## FeAg3F7 (space group Cmmm), +3.6% shear strain between [100] and [001]
PBEsol results
optical reflectance for 589 nm light: 1.752 %
optical constant n at 589 nm: 1.197
extinction coefficient at 589 nm: 0.216
optical constant n at 193 nm: 1.613
extinction coefficient at 193 nm: 0.478

## K2S3 (space group Cmc21), +2.4% uniaxial strain along [100]
PBEsol results
energy relative to the unstrained structure: 1.347 meV per atom
σ_uniaxial (tensile > 0): 0.729 GPa